First-principles data

According to PBE0-D3(BJ)//ωB97X-D3(BJ), the gas-phase ion-pair formation e⁻ + Zn(iBu) → Zn⁺ + iBu⁻ + e⁻ (remark: not checked against measurements) has a 0 K thermochemical limit for the reaction of 9.93 eV.
According to ωB97M-V//ωB97X-D3(BJ), the reaction FeBr2(CO)2(g) + e⁻ → FeBr(CO)2⁻(g) + Br(g) (remark: not checked against measurements; spin-contaminated) has a 0 K thermochemical limit for the reaction of 0.92 eV.
According to B2GP-PLYP-D3(BJ)//ωB97X-D3(BJ), the gas-phase dissociative ionization e⁻ + HfCpF2 → HfF2⁺ + Cp + 2 e⁻ (remark: not checked against measurements) has a 0 K thermochemical limit for the reaction of 12.12 eV.
According to r²SCAN-D4//ωB97X-D3(BJ), the gas-phase EI fragmentation WHCl2 + e⁻ → [WCl2]⁺ + H + 2e⁻ (remark: not checked against measurements) has a 0 K thermochemical limit for the reaction of 10.87 eV.
According to ωB97M-V//ωB97X-D3(BJ), the gas-phase dissociative electron attachment e⁻ + nOctSH → CH3CH2CH2CH2CH2CH2CH2CHSH + H⁻ (parent molecule: 1-octanethiol) (remark: not checked against measurements) has a 0 K thermochemical limit for the reaction of 3.20 eV.
According to PBE0-D3(BJ)//ωB97X-D3(BJ), the gas-phase dissociative electron attachment e⁻ + InEt3 → InEt2⁻ + C2H5 (remark: not checked against measurements) has a 0 K thermochemical limit for the reaction of 1.12 eV.
At the PBE0-D3(BJ)//ωB97X-D3(BJ) level, the gas-phase dissociative ionization e⁻ + Rh(Me-amd)2 → Rh(Me-amd) + Me-amd⁺ (rearranged) + 2 e⁻ (Me-amd: N,N'-dimethylacetamidinato) (remark: not checked against measurements; a ground state's spin is unsure) shows a 0 K thermochemical limit for the reaction of 12.18 eV.
According to r²SCAN-D4//ωB97X-D3(BJ), the gas-phase dissociative electron attachment e⁻ + Ru(NMe2) → Ru⁻ + NMe2 (remark: not checked against measurements; an atom's spin-orbit lowering may be too small) has a 0 K thermochemical limit for the reaction of 1.46 eV.
According to PBE0-D3(BJ)//ωB97X-D3(BJ), the gas-phase dissociative electron attachment e⁻ + SiH2(NEt2) → SiH2⁻ + NEt2 (remark: not checked against measurements) has a 0 K thermochemical limit for the reaction of 1.78 eV.
At the r²SCAN-D4//ωB97X-D3(BJ) level, the gas-phase dissociative electron attachment e⁻ + AlMe2(OH2) → AlMe2⁻ + H2O (remark: not checked against measurements) shows a 0 K thermochemical limit for the reaction of -0.16 eV.
At the B2GP-PLYP-D3(BJ)//ωB97X-D3(BJ) level, the gas-phase dissociative electron attachment e⁻ + SiMe(NEt2) → SiMe + NEt2⁻ (remark: not checked against measurements) shows a 0 K thermochemical limit for the reaction of 3.32 eV.
According to B2GP-PLYP-D3(BJ)//ωB97X-D3(BJ), the reaction CaCl2(g) + e⁻ → CaCl⁻(g) + Cl(g) (remark: not checked against measurements) has a 0 K thermochemical limit for the reaction of 3.65 eV.